First-principles data

At the DFT-PBEsol level, Na3LiAl4C4 in P-6m2 shows an E_f of 0.24 eV/atom.
At the RPA@r²SCAN level, HfV2C2 in Immm, no. 71 shows an E_f of -0.67 eV/atom.
According to DFT-PBEsol, VTiTaSi3 in Imm2, no. 44 has an E_f of -0.21 eV/atom.
At the BEEF-vdW level, Pt7AlGe2 in I4/mmm, no. 139 shows an E_f of -0.47 eV/atom.
At the WC level, Pb2CdSnTe4 in P2/m, no. 10 shows an E_f of -0.34 eV/atom.
According to DFT-HSE06, Mg3Al2O6 in R3m has an E_f of -2.88 eV/atom.
According to DFT-PBEsol, RhCo3C in Pm-3m has an E_f of 0.21 eV/atom.
According to DFT-PBEsol, SnIn2Se2Te2 in I-4m2, no. 119 has an E_f of -0.25 eV/atom.